Computed values

According to LAK on r2SCAN geometries, an O atom (bonded to 3 In; 1.84 Å from the defect) at an O vacancy holding two H (charge +2; as one H on metal and a hydroxyl; the missing O was bonded to 4 In; nearest metals In at 2.1 Å, In at 2.3 Å, In at 2.3 Å, In at 2.7 Å and Zn at 3.7 Å) in a-In-Zn-O (cation ratio In:Zn = 2:1) (remark: such values missed their lab check; a learned potential made the glass) has a ¹⁷O C_Q of 4.35 MHz.
At the rev-vdW-DF2 level, the reaction Si3H8* → SiH3SiH2* + SiH3* on Si-terminated CoSi2(111) precovered with 3.6 CO per nm² (1.12 nm² cell) (remark: not checked against measurements; an adsorbed state may be short-lived) shows a Δ<sub>r</sub>E for separately adsorbed species of -0.91 eV.
At the HSE06 hybrid DFT level, a carbon–vacancy defect pair (C<sub>B</sub>–V<sub>B</sub>) in boron nitride (F-43m) (charge 0, spin 1, about Cs symmetry, nucleus: B with 4 N at 1.51 to 1.58 Å, 1.51 Å from the atom with the most spin) shows a ¹¹B quadrupolar coupling constant C<sub>Q</sub> of -0.51 MHz, a quadrupolar asymmetry parameter η<sub>Q</sub> of 0.40, a site spin magnetisation (Voronoi-cell integration) of -0.008 electrons, a PAW-sphere s spin population of the atom of -0.004 electrons and an integrated p spin density inside the atomic PAW sphere of -0.012 electrons.
According to HSE06 hybrid DFT, a barium substitutional on hafnium in monoclinic hafnia (charge -1, spin 1/2, about C1 symmetry, nucleus: O with 2 Hf at 2.00 to 2.06 Å, 1 O at 2.04 Å and 1 Ba at 2.45 Å, 2.04 Å from the atom with the most spin) (remark: this charge is never the stable one) has an integrated p spin density inside the atomic PAW sphere of 0.380 electrons.
At the LAK on r2SCAN geometries level, an In atom (neighbours O at 2.04, 2.06, 2.09, 2.17 and 2.54 Å; nearest metal Ga at 3.10 Å; 2.18 Å from the defect) at an O vacancy (charge +2; the missing O was bonded to 4 In; nearest metals In at 2.1 Å, In at 2.2 Å, In at 2.4 Å, In at 2.7 Å and In at 3.2 Å) in a-In-Ga-O (cation ratio In:Ga = 2:1) (remark: such values missed their lab check, which had only other elements; a learned potential made the glass; the sign means little, as η is near 1) shows a ¹¹⁵In C_Q of 264 MHz and a η<sub>Q</sub> of 0.90.
At the TASK level, interstitial O near the a-HfO<sub>2</sub>/a-InGaZnO<sub>4</sub> interface (0.8 Å into the amorphous InGaZnO4 from interface 2, bonded to 1 Hf + 1 In + 1 O at charge +1, bonded to 1 Ga + 2 Hf at charge -2) (remark: one site in one model; shallow levels aren't counted; includes a wider rearrangement of the stack) shows a lowest-formation-energy charge state with the Fermi level at the valence band edge of amorphous InGaZnO<sub>4</sub> of 1 e and a most stable charge state when E<sub>F</sub> lies at the CBM of a-InGaZnO<sub>4</sub> of -2 e.
According to DFT (PBEsol), the band of the antisymmetric Si-C stretch of CH3 bonded to Si (mixed with the rock of CH3 bonded to Si; 2 modes per cell) at the reacting site after the step O-H* + SiMe3(NMe2) → O-SiMe3* + HNMe2 on InGaZnO<sub>4</sub> (amorphous, surface OH: 6.9 nm⁻²) (1.2 nm² cell) (remark: not checked against measurements; one small patch, and a learned potential made the glass; the product may have lower forms; rough, from few k-points) has an IR band intensity per simulation cell (sum over both field directions parallel to the surface) of 1.4 km/mol.
According to r2SCAN meta-GGA, a nitrogen–hydrogen defect pair (N<sub>O</sub>–H<sub>i</sub>) in cubic indium(III) oxide (net spin 1 μB at charge +3 and 0 μB at charge +2, in a metastable form at charge +2) (remark: it has rearranged away from the named sites; one charge is never the lowest (negative U); the pair isn't bound at some charges; such barriers missed their lab check, and real ones can be far lower) has a classical electron trapping barrier from configuration-coordinate potential energy curves, defect charge +3 before capture of 0.00 eV and a Marcus barrier for electron capture in charge state +3 of 0.00 eV.
According to r2SCAN+rVV10//rev-vdW-DF2, the reaction AlH2(acac)* → AlH2* + acac* on Al/Cu-terminated θ-CuAl2(101) (acac: acetylacetonate) (remark: the same calculation in rev-vdW-DF2 missed its lab check; DFT didn't follow the whole path) has a barrier height from the adsorbed reactant to the transition state of 1.15 eV and a transition-state level on the energy profile, with the gas-phase reactant as zero of -0.72 eV.
At the PBEsol ΔSCF on r2SCAN+rVV10 geometries level, a C atom (bonded to F and 2 C; one of 2 alike) of intact adsorbed hexafluorobutadiene on bare GaAs(110) (coverage 0.74 per nm²) (remark: not checked against measurements; less sure, as electrons probably drifted into a level that the hole pulls down) shows a C 1s BE shift referenced to C bonded to 2 C and F in gas-phase C<sub>4</sub>F<sub>6</sub> of -2.24 eV.
According to HSE06 hybrid DFT, a bismuth substitutional on strontium in cubic STO (with the pure elements as reservoirs) (remark: not checked against measurements) has a formation energy ΔE<sub>f</sub> with the Fermi level at the center of the bandgap of 4.21 eV, a preferred defect charge q with the electron chemical potential at mid-gap of 1 e and a formation energy (charge +1, Fermi level at VBM) of 2.54 eV.
At the r2SCAN+rVV10 on rescaled r2SCAN geometries level, phosphorus at an interstitial site in dinickel silicide (Pnma) (P takes a site of Si and pushes that atom out, under 1 bar of P2, if no compound forms) (remark: not checked against measurements; the lowest interstitial has a host atom off its site, which may take a high barrier to reach; in the undisturbed crystal it would dissolve less, bind to vacancies more strongly and perhaps move faster) shows a log10 of the phosphorus solubility (atoms per host atom) at 100 °C of -35.5, a log10 of the phosphorus solubility (atoms per host atom) at 400 °C of -22.1 and a log10 of the phosphorus solubility (atoms per host atom) at 800 °C of -15.8.
At the r2SCAN meta-GGA level, an O atom (neighbours Ga at 1.82 Å (which has 4 O), In at 2.11 Å (5 O), In at 2.12 Å (6 O); 2.75 Å from the defect) at an O vacancy (charge +2; the missing O was bonded to 1 In and 2 Ga; nearest metals In at 2.2 Å, Ga at 2.4 Å, Ga at 3.2 Å, In at 3.7 Å and Ga at 3.8 Å) in amorphous In-Ga-Zn oxide (In:Ga:Zn = 3:2:1) (remark: such values missed their lab check; a learned potential made the glass; the sign means little, as η is near 1) shows a ¹⁷O C_Q of -3.42 MHz and a η<sub>Q</sub> of 0.94.
At the r2SCAN-D4/SMD//B3LYP-D4 level, the aqueous oxidation of the Si-H bond of SiH(GeH3)2-H (a cluster model of SiGe) by ClO⁻ (3 further explicit waters, etchant at 1 mol/L, multistep oxidation) (remark: this method missed its lab check; only the oxidant's O transfer was searched, and its Cl transfer may be much faster) shows a ΔG‡(25 °C, largest rise from reactants or any earlier minimum) of 46.0 kJ/mol and a log10 of the Eyring rate constant per bond (s⁻¹) at 25 °C and 1 M etchant of 4.7.
At the harmonic transition-state theory on r2SCAN+rVV10//rev-vdW-DF2 level, SiH<sub>2</sub>Br* → SiH<sub>2</sub>* + Br* on the Sc/Si-terminated ScSi(010) surface (lattice constants c < a < b) (remark: the same calculation in rev-vdW-DF2 missed its lab check on barriers; no saddle was found on the path) shows a 300 °C reverse rate constant per site at unit coverages, log10(k/s⁻¹) of 5.6.
At the PBEsol on r2SCAN+rVV10 geometries level, the TiN/AlN/TiN stack in short circuit ((0001)-oriented wurtzite film, Ti-terminated (111) electrodes) (8 cation planes thick, rock-salt TiN strained to fit the film, abrupt single-domain model, with 1 N added for each outermost cation at its top interface, polarized away from the top interface) (remark: not checked against measurements; an electrode reconstructed; includes any change in the interface's reconstruction) shows an excess-N formation energy E<sub>f</sub> relative to the stoichiometric interface (μ<sub>N</sub> from N<sub>2</sub> at 0 K, uncorrected) of -0.28 eV per N added.
According to rev-vdW-DF2//r2SCAN+rVV10, the reaction N(g) → N(surface) on Rh(111) + 12.1 N/nm² (adsorbed on the bare surface) (0.75 nm² cell) (remark: r2SCAN+rVV10 missed its lab check; a rebuilt layer, which a real surface needn't reach; r2SCAN+rVV10's magnetism here may be an artefact) has a mean differential reaction energy over the range from zero to this coverage of -4.83 eV.
According to RPBE on r2SCAN geometries, Pd migration by the vacancy mechanism in ZrSi2 (Cmcm) (on Si's site, paired with a vacancy of Si, axes c < a < b, rich limits set by the pure elements or spontaneous vacancies, ignoring other compounds) (remark: the same calculation in r2SCAN missed its lab check; diffusion in real samples may be far faster) has a Zr-rich activation energy for diffusion via equilibrium vacancies of 1.49 eV and a Si-rich activation energy for diffusion via equilibrium vacancies of 2.31 eV.
According to r2SCAN meta-GGA, a hafnium–hafnium defect pair (Hf<sub>Al</sub>–Hf<sub>Al</sub>) in corundum (aluminum oxide) (charge -2) has a q<sub>Bader</sub>(O) for one atom 1.5 Å from the defect center of -1.51 e, an O Bader charge averaged over 2 atoms located 2.4 Å from the center of the defect of -1.61 e, a q<sub>Bader</sub>(Al) for one atom 2.4 Å from the defect center of 1.74 e, a q<sub>Bader</sub>(O) for one atom 2.5 Å from the defect center of -1.62 e, a q<sub>Bader</sub>(O) for one atom 2.6 Å from the defect center of -1.64 e and a q<sub>Bader</sub>(Al) for one atom 2.8 Å from the defect center of 2.51 e.
According to B3LYP-D4/C-PCM with no outer waters, aqueous [Rh(C2H3N3)(OH)(H2O)4]²⁺ (octahedral, singlet, ligand bound by 1 ring N, protonated at ring N; ligand, in any protonation state: 1,2,4-triazole) has an internuclear distance between the most positively charged H and the O bonded to it of 0.975 Å, a vibrational zero-point energy of 469.5 kJ/mol and a ligancy of Rh of 6.
At the PBEsol on rescaled r2SCAN geometries level, phosphorus at an interstitial site in trinickel aluminide (Pm-3m) (under 1 bar each of PH3 and H2, if no compound forms) (remark: not checked against measurements; run without spin, though r2SCAN would give the crystal moments; beyond the dilute limit, so only a formal value) shows a log10 of the phosphorus solubility (atoms per host atom) at 100 °C of -0.1, a log10 of the phosphorus solubility (atoms per host atom) at 400 °C of -0.2 and a log10 of the phosphorus solubility (atoms per host atom) at 800 °C of -0.1.
According to HSE06 on r2SCAN geometries, an O atom (bonded to 1 In and 2 Ga; 3.53 Å from the defect) at an O vacancy holding one H (charge -1; as H on metal; the missing O was bonded to 2 In, 1 Ga and 1 Zn; nearest metals In at 2.1 Å, Zn at 2.1 Å, Ga at 2.3 Å, In at 2.9 Å and Ga at 3.4 Å) in amorphous oxide with a metal composition of In:Ga:Zn = 2:3:1 (remark: such values missed their lab check; a learned potential made the glass; it may ionize in a larger cell; metals trap two of the electrons, and in HSE06 such forms are almost never as stable as charge +1) has a ¹⁷O C_Q of 4.84 MHz.
At the TASK on r2SCAN geometries level, wurtzite CdSe (P63mc) with Al on 2.78% of the Cd sites (4.9×10²⁰ cm⁻³) (periodic array of neutral dopants, at the undoped r2SCAN+rVV10 lattice, no spin-orbit coupling) (remark: not checked against measurements) shows an E<sub>F</sub> − E<sub>C</sub> (undoped host with the same number of electrons in jellium) of 0.964 eV.
At the r2SCAN meta-GGA level, an O vacancy plus H close to the interface between Al<sub>2</sub>O<sub>3</sub> and the cation-terminated (001) face of In<sub>0.5</sub>Ga<sub>0.5</sub>As (0.1 Å into the In0.5Ga0.5As from interface 1, the upper cation-terminated (001) face of In0.5Ga0.5As against Al2O3) (remark: one site in one model; the passivant doesn't stay bonded at the defect; not checked against measurements) shows a binding energy of H relative to an interstitial H 4.4 Å into the amorphous Al<sub>2</sub>O<sub>3</sub>, E<sub>F</sub> at the valence-band maximum of In<sub>0.5</sub>Ga<sub>0.5</sub>As (positive = bound) of -1.01 eV, a H binding energy, E<sub>F</sub> at the center of the In<sub>0.5</sub>Ga<sub>0.5</sub>As band gap, reference interstitial H 4.4 Å into amorphous Al<sub>2</sub>O<sub>3</sub>, positive when bound of -1.01 eV and an E<sub>B</sub> for H relative to H_i 4.4 Å into a-Al<sub>2</sub>O<sub>3</sub> (E<sub>F</sub> at In<sub>0.5</sub>Ga<sub>0.5</sub>As CBM, E<sub>B</sub> > 0 bound) of -1.01 eV.